First-principles data

Within dielectric-dependent PBE0, a Hf0.9P0.1O2.05/4H-SiC stack (remark: a learned potential made the glass) is found to have a theoretical insulator band gap of 6.396 eV.